cubic CuSc₅S₈ (space group F-43m) | r2SCAN | mean on-site interatomic force constant (IFC) for Cu: 44 N/m | mean on-site interatomic force constant (IFC) for Sc: 144 N/m | mean on-site interatomic force constant (IFC) for S: 121 N/m
tetragonal Ag₂MnGaSe₄ (space group I-4) | r2SCAN+rVV10 | mean on-site interatomic force constant (IFC) for Ag: 59 N/m | mean on-site interatomic force constant (IFC) for Mn: 121 N/m | mean on-site interatomic force constant (IFC) for Ga: 141 N/m | mean on-site interatomic force constant (IFC) for Se: 119 N/m
orthorhombic EuBi₂S₄ (space group Pnma) | r2SCAN | mean on-site interatomic force constant (IFC) for Eu: 63 N/m | mean on-site interatomic force constant (IFC) for Bi: 84 N/m | mean on-site interatomic force constant (IFC) for S: 75 N/m
orthorhombic Y₂Se₂S (space group Immm) | r2SCAN+rVV10 | mean on-site interatomic force constant (IFC) for Y: 129 N/m | mean on-site interatomic force constant (IFC) for Se: 105 N/m | mean on-site interatomic force constant (IFC) for S: 92 N/m
MgZn2-type YbCd₂ | r2SCAN | mean on-site interatomic force constant (IFC) for Yb: 50 N/m | mean on-site interatomic force constant (IFC) for Cd: 62 N/m
monoclinic Cs₂Mn(SO₄)₂·6H₂O (space group P2₁/c) | r2SCAN+U | mean on-site interatomic force constant (IFC) for Cs: 33 N/m | mean on-site interatomic force constant (IFC) for Mn: 154 N/m | mean on-site interatomic force constant (IFC) for H: 258 N/m | mean on-site interatomic force constant (IFC) for S: 1222 N/m | mean on-site interatomic force constant (IFC) for O: 433 N/m
Mg2GeO4 (space group Fd-3m) | r2SCAN | mean on-site interatomic force constant (IFC) for Mg: 202 N/m | mean on-site interatomic force constant (IFC) for Ge: 535 N/m | mean on-site interatomic force constant (IFC) for O: 255 N/m
orthorhombic Sr₂GdO₄ (space group Pbam) | r2SCAN | mean on-site interatomic force constant (IFC) for Sr: 118 N/m | mean on-site interatomic force constant (IFC) for Gd: 207 N/m | mean on-site interatomic force constant (IFC) for O: 102 N/m
monoclinic MgGeB₂O₆ (space group C2/c) | r2SCAN | mean on-site interatomic force constant (IFC) for Mg: 218 N/m | mean on-site interatomic force constant (IFC) for Ge: 474 N/m | mean on-site interatomic force constant (IFC) for B: 460 N/m | mean on-site interatomic force constant (IFC) for O: 361 N/m
orthorhombic LaMg₂TaN₄ (space group Pmn2₁) | r2SCAN | mean on-site interatomic force constant (IFC) for La: 188 N/m | mean on-site interatomic force constant (IFC) for Mg: 151 N/m | mean on-site interatomic force constant (IFC) for Ta: 633 N/m | mean on-site interatomic force constant (IFC) for N: 234 N/m
W7MoSe16 (space group P-6m2) | r2SCAN+rVV10 | mean on-site interatomic force constant (IFC) for W: 374 N/m | mean on-site interatomic force constant (IFC) for Mo: 366 N/m | mean on-site interatomic force constant (IFC) for Se: 203 N/m
triclinic ScPSe₂S₂ (space group P-1) | r2SCAN+rVV10 | mean on-site interatomic force constant (IFC) for Sc: 120 N/m | mean on-site interatomic force constant (IFC) for P: 329 N/m | mean on-site interatomic force constant (IFC) for Se: 132 N/m | mean on-site interatomic force constant (IFC) for S: 150 N/m
marinite Li₂Fe(SO₄)₂ | r2SCAN+U | mean on-site interatomic force constant (IFC) for Li: 65 N/m | mean on-site interatomic force constant (IFC) for Fe: 147 N/m | mean on-site interatomic force constant (IFC) for S: 1263 N/m | mean on-site interatomic force constant (IFC) for O: 371 N/m
MgSb2O6 (space group P42/mnm) | r2SCAN | mean on-site interatomic force constant (IFC) for Mg: 183 N/m | mean on-site interatomic force constant (IFC) for Sb: 578 N/m | mean on-site interatomic force constant (IFC) for O: 257 N/m
1T-titanium disulphide (space group P-3m1) | r2SCAN+rVV10 | mean on-site interatomic force constant (IFC) for Ti: 141 N/m | mean on-site interatomic force constant (IFC) for S: 134 N/m
orthorhombic Ba₂LaAlS₅ (space group Cmc2₁) | r2SCAN+rVV10 | mean on-site interatomic force constant (IFC) for Ba: 76 N/m | mean on-site interatomic force constant (IFC) for La: 143 N/m | mean on-site interatomic force constant (IFC) for Al: 176 N/m | mean on-site interatomic force constant (IFC) for S: 98 N/m